DFT results

α-cristobalite SiO2(101) with 4.9 F per nm², C atom (bonded to 3 H and N; C-N 1.48 Å) of intact adsorbed Hf(NEtMe)4, coverage 0.61 per nm² | r2SCAN ΔSCF on r2SCAN+rVV10 geometries (remark: not checked against measurements) | core-level C 1s binding-energy shift (relative to C bonded to 3 H and N in gaseous Hf(NEtMe)4, a mean over 4 such atoms): 0.82 eV | initial-state part of the C 1s shift (relative to C bonded to 3 H and N in gaseous Hf(NEtMe)4, a mean over 4 such atoms): 1.49 eV | final-state (screening) part of the C 1s shift (relative to C bonded to 3 H and N in gaseous Hf(NEtMe)4, a mean over 4 such atoms): -0.67 eV